First-principles data

DFT (r2SCAN) predicts that In2IrO6 (P4_2/mnm) has an indium electric field gradient (V_zz) of 10.0 ×10²¹ V/m², an In quadrupolar asymmetry parameter η_Q of 0.69, an In quadrupolar coupling magnitude of 187 MHz and a highest pure quadrupole resonance frequency of indium of 30.0 MHz. r²SCAN+rVV10 predicts that AcFTe (P-6m2) has an actinium electric field gradient (V_zz) of 20.5 ×10²¹ V/m², an Ac quadrupolar asymmetry parameter η_Q of 0.00, a tellurium electric field gradient (V_zz) of 7.94 ×10²¹ V/m², a Te quadrupolar asymmetry parameter η_Q of 0.00, a fluorine electric field gradient (V_zz) of -4.55 ×10²¹ V/m² and a F quadrupolar asymmetry parameter η_Q of 0.00. DFT (r2SCAN) gives CrSi4Ta (C2/m) a tantalum electric field gradient (V_zz) of 15.5 ×10²¹ V/m², a Ta quadrupolar asymmetry parameter η_Q of 0.71, a Ta quadrupolar coupling magnitude of 1186 MHz, a highest pure quadrupole resonance frequency of tantalum of 240 MHz, a chromium electric field gradient (V_zz) of 2.25 ×10²¹ V/m² and a Cr quadrupolar asymmetry parameter η_Q of 0.69. DFT (r2SCAN) predicts that CuFe4Pt15 (P4/mmm) has a copper electric field gradient (V_zz) of 1.05 ×10²¹ V/m², a Cu quadrupolar asymmetry parameter η_Q of 0.00, a Cu quadrupolar coupling magnitude of 5.60 MHz and a highest pure quadrupole resonance frequency of copper of 2.80 MHz. DFT (r2SCAN) predicts that Ga6LaPd (P4/mmm) has a lanthanum electric field gradient (V_zz) of 2.81 ×10²¹ V/m², a La quadrupolar asymmetry parameter η_Q of 0.00, a La quadrupolar coupling magnitude of 14.0 MHz and a highest pure quadrupole resonance frequency of lanthanum of 3.00 MHz. r²SCAN+U gives CrLaMoO6 (P-31c) an oxygen electric field gradient (V_zz) of -1.70 ×10²¹ V/m², an O quadrupolar asymmetry parameter η_Q of 0.43, an O quadrupolar coupling magnitude of 1.05 MHz and a highest pure quadrupole resonance frequency of oxygen of 0.305 MHz. DFT (r2SCAN) predicts that Zr2CoCu (Amm2) has a cobalt electric field gradient (V_zz) of 4.82 ×10²¹ V/m², a Co quadrupolar asymmetry parameter η_Q of 0.36, a Co quadrupolar coupling magnitude of 49.0 MHz, a highest pure quadrupole resonance frequency of cobalt of 10.4 MHz, a copper electric field gradient (V_zz) of 5.41 ×10²¹ V/m² and a Cu quadrupolar asymmetry parameter η_Q of 0.03. r²SCAN+rVV10 predicts that CrKRbS3 (C2/c) has a rubidium electric field gradient (V_zz) of -3.04 ×10²¹ V/m², a Rb quadrupolar asymmetry parameter η_Q of 0.09, a Rb quadrupolar coupling magnitude of 9.82 MHz, a highest pure quadrupole resonance frequency of rubidium of 4.92 MHz, a potassium electric field gradient (V_zz) of 1.54 ×10²¹ V/m² and a K quadrupolar asymmetry parameter η_Q of 0.54. DFT (r2SCAN) gives CaYPd4Sn2 (P-6m2) a tin electric field gradient (V_zz) of 18.2 ×10²¹ V/m² and a Sn quadrupolar asymmetry parameter η_Q of 0.00. DFT (r2SCAN) predicts that BO4SrY (Pnma) has a strontium electric field gradient (V_zz) of -8.89 ×10²¹ V/m², a Sr quadrupolar asymmetry parameter η_Q of 0.36, a Sr quadrupolar coupling magnitude of 65.5 MHz, a highest pure quadrupole resonance frequency of strontium of 10.8 MHz, an yttrium electric field gradient (V_zz) of 11.4 ×10²¹ V/m² and an Y quadrupolar asymmetry parameter η_Q of 0.16. DFT (r2SCAN) predicts that C4HgO12Zn3 (R32) has a zinc electric field gradient (V_zz) of -0.99 ×10²¹ V/m², a Zn quadrupolar asymmetry parameter η_Q of 0.27, a Zn quadrupolar coupling magnitude of 2.92 MHz and a highest pure quadrupole resonance frequency of zinc of 0.863 MHz. r²SCAN+rVV10 gives EuI6Sr2 (C2/m) a strontium electric field gradient (V_zz) of 1.12 ×10²¹ V/m², a Sr quadrupolar asymmetry parameter η_Q of 0.07, a Sr quadrupolar coupling magnitude of 8.27 MHz, a highest pure quadrupole resonance frequency of strontium of 1.38 MHz, a europium electric field gradient (V_zz) of 2.21 ×10²¹ V/m² and a Eu quadrupolar asymmetry parameter η_Q of 0.08.